Simulation summary

According to HSE06+D3(BJ), NbPtS2TeSe [P1] (remark: doubtful: it includes the strain energy of another functional's geometry) has a formation energy of -0.63 eV/atom.
At the SevenNet-l3i5 (machine-learned potential) level, Mg2ZnO3 [Cmc21, orthorhombic] shows a formation energy of -2.23 eV/atom.
According to PBEsol, Ni10Au2In3Co [Pmmm] has a formation energy of 0.00 eV/atom.
According to WC, Cs2Zn3Cd5P2As4 [Fmm2, orthorhombic] (remark: doubtful: it includes the strain energy of another functional's geometry) has a formation energy of -0.24 eV/atom.
According to optB88-vdW, MgTi2Pt2 [P4/mbm, tetragonal] (remark: doubtful: it includes the strain energy of another functional's geometry) has a formation energy of -0.79 eV/atom.
According to r2SCAN+SOC, Mg4ScRh5 [P4/mmm] (remark: doubtful: it includes the strain energy of another functional's geometry) has a formation energy of -0.61 eV/atom.
At the r2SCAN level, SrGa2S4 [I422] shows a formation energy of -1.35 eV/atom.
According to r2SCAN+D3(BJ), AcZnPO [P4/nmm, tetragonal] (remark: doubtful: it includes the strain energy of another functional's geometry) has a formation energy of -2.08 eV/atom.
At the HSE06 level, TaMo2B2 [P4/mbm] (remark: doubtful: it includes the strain energy of another functional's geometry) shows a formation energy of -0.53 eV/atom.
According to TPSS, ordered Hf0.5Zr2.5Ru2 [P4/mmm, tetragonal] has a formation energy of -0.52 eV/atom.
According to r2SCAN, La5Ag4Al [P4/mmm, tetragonal] has a formation energy of -0.29 eV/atom.
At the SevenNet-l3i5 (machine-learned potential) level, Hf3TiNi4Ga2Bi2 [C2] shows a formation energy of -0.44 eV/atom.
At the PET-OMat-S (machine-learned potential) level, MgPtIn [F-43m, cubic] shows a formation energy of -0.60 eV/atom.
At the SevenNet-0+D3(BJ) (machine-learned potential) level, Rb4GaI5 [I4, tetragonal] shows a formation energy of -1.53 eV/atom.
At the optPBE-vdW level, PdAu3In [Cmcm, orthorhombic] (remark: doubtful: it includes the strain energy of another functional's geometry) shows a formation energy of -0.19 eV/atom.
According to PBEsol, MgTiAu4 [Cmmm, orthorhombic] has a formation energy of -0.51 eV/atom.
According to r2SCAN, Mg2YAu [Cmcm] has a formation energy of -0.56 eV/atom.
At the SOGGA level, Ba3SnO [Imma, orthorhombic] (remark: doubtful: it includes the strain energy of another functional's geometry) shows a formation energy of -1.49 eV/atom.
At the HSE06+D3(BJ) level, an isolated sheet of Nb3S4 [P-3m1, trigonal] (1 layer) (remark: doubtful: it includes the strain energy of another functional's geometry) shows a formation energy of -1.31 eV/atom.
At the PBEsol level, InGa2AlN2P2 [Pm, monoclinic] shows a formation energy of -0.30 eV/atom.
At the r2SCAN level, BaCu2In [P63/mmc, hexagonal] shows a formation energy of -0.21 eV/atom.
According to SevenNet-0 (machine-learned potential), Ti3MoCo2Si3 [Amm2, orthorhombic] has a formation energy of -0.81 eV/atom.
At the PBEsol level, ordered Ta0.2Nb0.8N [Cm, monoclinic] shows a formation energy of -1.38 eV/atom.
According to PET-MAD-S 1.6 (machine-learned potential), Ti3Nb3C2 [Pmm2, orthorhombic] has a formation energy of -0.44 eV/atom.
According to r2SCAN, Sc5Bi4Se [I4/mmm, tetragonal] has a formation energy of -1.02 eV/atom.
According to r2SCAN, Cu6InSn [P-6m2, hexagonal] has a formation energy of 0.01 eV/atom.
At the WC level, RbLiSnBr5Cl [P1, triclinic] (remark: doubtful: it includes the strain energy of another functional's geometry) shows a formation energy of -1.28 eV/atom.
At the HSE06 level, Pd7In3 [C2/m] (remark: doubtful: it includes the strain energy of another functional's geometry) shows a formation energy of -0.69 eV/atom.
At the SevenNet-l3i5 (machine-learned potential) level, Co3Ni [I4/mmm, tetragonal] shows a formation energy of -0.01 eV/atom.
At the PBEsol level, Cu5Pt3Ni6 [Cm, monoclinic] shows a formation energy of -0.01 eV/atom.
According to MACE-MPA-0 (machine-learned potential), Pb3Sn3SeTe5 [P2/m, monoclinic] has a formation energy of -0.39 eV/atom.
According to r2SCAN, HfOsAs [P-62m] has a formation energy of -0.63 eV/atom.